* Yb$_3$SiO (space group Pnma, No. 62): r2SCAN meta-GGA number of 2p electrons per oxygen atom in filled states 4.9, oxygen 2p band centre (filled states only, Fermi level at zero) -5.99 eV
* Ta8Rh (space group I4/mmm): r2SCAN meta-GGA volume 17.5 Å³/atom